Formula, System, Theory, Remark, Adsorption energy before reaction (negative if bound) [eV], Reaction energy (from the separated reactants to the product) [eV]
fluorine-terminated silicon (110) with one Si-F bond per top-layer atom, "etch step (*Si)(*SiF)2SiF + H2O(g) → (*Si)(*SiF)SiF(OH) + *SiHF (H2O breaking the Si-Si chain bond), 1.25 nm² cell", rev-vdW-DF2//r²SCAN+rVV10, not checked against measurements, -0.36, -0.06